1. alpha-cristobalite SiO₂ (101) surface carrying 4.9 × 10¹⁴ single silanols/cm², band of the C-H stretch of CH bonded to two C and Hf (5 modes per cell) at the reacting site before the step O-Hf(C5H5)(OH)2* + H2O → O-Hf(OH)3* + CpH (earlier: HfCp(NMe2)3 binds at O-H and loses NMe2 as HNMe2, then H2O replaces the grafted group's NMe2 with OH, releasing HNMe2 (twice)), supercell cross-section 1.6 nm²: r2SCAN+rVV10 (remark: such values missed their lab check in r2SCAN+rVV10) ω_harm (intensity-weighted mean) 3213 cm-1, anharmonic wavenumber estimated from a Morse potential 3089 cm-1, harmonic frequency with H replaced by D 2382 cm-1